Computed values

Task: estimate the r²SCAN, on the structure from r²SCANh result for ZnMo3Te2Se2 [P1, No. 1].
Answer: electronic permittivity in r2SCAN 15.23

Q: What does r²SCAN, on the structure from r²SCANh give for CdInGeSb3 [P21]?
A: The electronic permittivity in r2SCAN is 13.66.